First-principles data

GeH₃-H + HO₂⁻ reaction (Ge–H oxidation in water), 3 further explicit waters, etchant at 1 mol/L, one-step oxidation; ωB97M-V/SMD//B3LYP-D4 (remark: this method missed its lab check; probably too high, as this functional overestimates saddles with a long O-O bond); Gibbs energy of the transition state relative to the separated reactants (Ge-O forms, H-O forms, Ge-H breaks, O-O breaks and H transfer, 25 °C) 139.6 kJ/mol
Sn-O bond breaking by H2O in the water-solvated Sn(OH)₃-OSn(OH)₃ cluster model of SnO₂, 2 further explicit waters, in pure water, hydrolysis; ωB97M-V/SMD//B3LYP-D4 (remark: this method missed its lab check; in ωB97M-V/SMD it lies below a neighboring minimum, so is no barrier from that side; includes the metal's uptake of water; the metal may hold too few waters; forms with a further bridge, which can be much lower, were left out); ΔG(separated reactants → TS) at 25 °C for Sn–O rupture -31.5 kJ mol⁻¹
SiGe cluster model Si(GeH₃)(SiH₃)₂-H undergoing Si-H oxidation by H₂O₂ in water, 3 further explicit waters, etchant at 1 mol/L, one-step oxidation; ωB97M-V/SMD//B3LYP-D4 (remark: this method missed its lab check; probably too high, as this functional overestimates saddles with a long O-O bond); relative Gibbs free energy of the TS (separated reactants = 0, 25 °C, forms Si-O and H-O, breaks Si-H and O-O, transfers 4 H) 181.1 kJ mol⁻¹
Ge-H oxidation of the Ge model cluster GeH(GeH₃)₂-H by HO₂⁻(aq), 4 further explicit waters, etchant at 1 mol/L, one-step oxidation; ωB97M-V/SMD//B3LYP-D4 (remark: this method missed its lab check; probably too high, as this functional overestimates saddles with a long O-O bond); G(TS) − G(separated reactants) at 25 °C for forming Ge-O and H-O while breaking Ge-H and O-O 131.1 kJ mol⁻¹
HF-induced rupture of the Si–Si bond in the model silicon cluster SiH₂(SiH₃)-SiH₃ in water with HCl present, 3 further explicit waters, etchant at 1 mol/L, its parts already together, direct path with no adduct; r²SCAN-D4/SMD//B3LYP-D4 (remark: this method missed its lab check); Gibbs free energy of the transition state (Si–F formation, Si–Si cleavage and 3 H transfers) relative to the separated reactants at 25 °C 133.1 kJ mol⁻¹; G(product complex) − G(separated reactants) at 25 °C -41.8 kJ mol⁻¹
aqueous-phase OH⁻ attack cleaving the Zr–N linkage of the Zr(OH)₃-NHZr(OH)₃ cluster representing an oxidized zirconium nitride surface, 3 further explicit waters, etchant at 1 mol/L, hydrolysis; PBE0-D3(BJ)/SMD//B3LYP-D4 (remark: this method missed its lab check; no saddle was found, so a constrained structure stands in for it; includes the metal's uptake of water; the metal may hold too few waters; forms with a further bridge, which can be much lower, were left out); ΔG(separated reactants → TS) at 25 °C for Zr–N rupture -93.0 kJ mol⁻¹
aqueous-phase hydrolysis of the Mo-O linkage by H₃O⁺ in the MoO₂(OH)-OMoO₂OH cluster representing MoO₃, 3 further explicit waters, etchant at 1 mol/L, hydrolysis; ωB97M-V/C-PCM//B3LYP-D4 (remark: this method missed its lab check; in ωB97M-V/SMD it lies below a neighboring minimum, so is no barrier from that side; probably too high, as the hydronium must stay beside the bond; includes the metal's uptake of water; the metal may hold too few waters; forms with a further bridge, which can be much lower, were left out); ΔG(separated reactants → TS) at 25 °C for Mo–O rupture 56.5 kJ mol⁻¹
aqueous Ge–H oxidation of germanium, modeled as a GeH(GeH₃)₂-H cluster, with H₂O₂ as the oxidant, 3 further explicit waters, etchant at 1 mol/L, one-step oxidation; ωB97M-V/SMD//B3LYP-D4 (remark: this method missed its lab check; probably too high, as this functional overestimates saddles with a long O-O bond); relative Gibbs free energy of the TS (separated reactants = 0, 25 °C, forms Ge-O and H-O, breaks Ge-H and O-O, transfers 4 H) 159.6 kJ mol⁻¹
aqueous-phase hydrolysis of the Nb-O linkage by H₃O⁺ in the NbO(OH)₂-ONbO(OH)₂ cluster representing Nb₂O₅, 3 further explicit waters, etchant at 1 mol/L, hydrolysis; PBE0-D3(BJ)/SMD//B3LYP-D4 (remark: this method missed its lab check; in ωB97M-V/SMD it lies below a neighboring minimum, so is no barrier from that side; includes the metal's uptake of water; the metal may hold too few waters; forms with a further bridge, which can be much lower, were left out); ΔG(separated reactants → TS) at 25 °C for Nb–O rupture 36.9 kJ mol⁻¹